Calculated properties

| compound | system | theory | remark | quadrupole coupling C_Q of ¹⁷O [MHz] |
|---|---|---|---|---|
| amorphous InGaZnO<sub>4</sub> generated with a cooling rate of 270 K/ps | O atom (bonded to 1 In and 2 Ga; 3.28 Å from the defect) at interstitial H (charge +1; as a hydroxyl; nearest metals Ga at 2.3 Å, Zn at 2.5 Å, Zn at 2.7 Å, In at 2.8 Å and In at 3.5 Å) | HSE06 on r2SCAN geometries | such values missed their lab check; a learned potential made the glass; includes a lasting rearrangement of the glass | 4.63 |